| crystal | space group | functional | vibrational contribution to the free energy at 50 K [meV atom⁻¹] | vibrational contribution to the free energy at 100 K [meV atom⁻¹] | vibrational contribution to the free energy at 200 K [meV atom⁻¹] | vibrational contribution to the free energy at 298 K [meV atom⁻¹] | vibrational contribution to the free energy at 600 K [meV atom⁻¹] | vibrational contribution to the free energy at 1000 K [meV atom⁻¹] |
|---|---|---|---|---|---|---|---|---|
| YAgSe2 | P2_12_12_1 | r2SCAN meta-GGA | 21 | 14 | -13 | -52 | -216 | -492 |
| Sm2O2Te | I4/mmm | r2SCAN meta-GGA | 44 | 40 | 22 | -5 | -127 | -347 |
| CaMo6S8 | R-3 | r2SCAN meta-GGA | 43 | 40 | 25 | 2 | -112 | -322 |
| Ca2CuZn2As3 | P63/mmc | r2SCAN meta-GGA | 28 | 24 | 4 | -28 | -167 | -411 |
| Ag2InGaSe4 | I-4 | r2SCAN+rVV10 | 23 | 15 | -12 | -51 | -215 | -490 |
| Sr2MgPtO6 | R-3 | r2SCAN meta-GGA | 58 | 56 | 45 | 25 | -73 | -258 |
| calcium titanium silicate | C2/c | r2SCAN meta-GGA | 80 | 79 | 72 | 59 | -16 | -168 |
| Cs2NiP2S6 | P2_1/c | r2SCAN+rVV10 | 41 | 36 | 16 | -13 | -144 | -375 |
| Sn3(P2O7)2 | P2_1/c | r2SCAN meta-GGA | 90 | 88 | 78 | 63 | -17 | -173 |
| pure-silica chabazite (SiO2) | - | r2SCAN meta-GGA | 105 | 103 | 96 | 83 | 16 | -123 |
| FrNiCoF6 | Imma | r2SCAN+U | 46 | 42 | 25 | 0.0 | -118 | -332 |
| NaVSe2 | R-3m | r2SCAN meta-GGA | 28 | 24 | 4 | -27 | -166 | -410 |
| Sr3CaMn2O5S2 | I-4m2 | r2SCAN meta-GGA | 49 | 47 | 35 | 13 | -93 | -290 |
| ScCr2VO6 | R3 | r2SCAN+U | 74 | 73 | 68 | 56 | -15 | -165 |
| SrAgF4 | C2/m | r2SCAN meta-GGA | 40 | 37 | 21 | -4 | -123 | -340 |
| 2H-AuAlO2 | P6_3/mmc | r2SCAN meta-GGA | 71 | 69 | 60 | 44 | -39 | -204 |
| NaGe2N3 | Cmc2_1 | r2SCAN meta-GGA | 78 | 77 | 69 | 55 | -22 | -177 |
| MgHgCd2S4 | I-42m | r2SCAN+rVV10 | 34 | 28 | 6 | -25 | -165 | -409 |
| Al2TeS4 | I4/m | r2SCAN meta-GGA | 46 | 43 | 28 | 4 | -109 | -317 |
| Sr5Se4S | I4/mmm | r2SCAN+rVV10 | 23 | 18 | -5 | -40 | -192 | -452 |
| La2Mn2O3Se2 | I4/mmm | r2SCAN meta-GGA | 38 | 35 | 17 | -11 | -137 | -362 |
| FeInTeO6 | P4_2nm | r2SCAN+U | 71 | 70 | 62 | 48 | -32 | -193 |
| Ba8Zr3Sb4O24 | I4/mmm | r2SCAN meta-GGA | 57 | 55 | 43 | 22 | -77 | -266 |
| Cr3Se3S | Cm | r2SCAN meta-GGA | 34 | 31 | 15 | -12 | -137 | -361 |
| Nd(OH)2Cl | P21/m | r2SCAN meta-GGA | 135 | 133 | 124 | 107 | 25 | -133 |
| InSb2S4Cl | C2/m | r2SCAN+rVV10 | 32 | 27 | 7 | -24 | -162 | -403 |
| CrSbS | P2_13 | r2SCAN meta-GGA | 37 | 34 | 18 | -7 | -129 | -348 |
| RbBe2F5 | C2 | r2SCAN meta-GGA | 71 | 68 | 55 | 34 | -64 | -247 |
| copper bismuth oxide | I4cm | r2SCAN meta-GGA | 55 | 51 | 38 | 16 | -90 | -287 |
| germanium arsenide | R3m | r2SCAN+rVV10 | 32 | 28 | 8 | -22 | -158 | -396 |
| CsDyZnTe3 | Cmcm | r2SCAN+rVV10 | 16 | 7 | -24 | -68 | -247 | -544 |
| K2La(NO3)5·2H2O | Fdd2 | r2SCAN meta-GGA | 126 | 123 | 112 | 94 | 10 | -148 |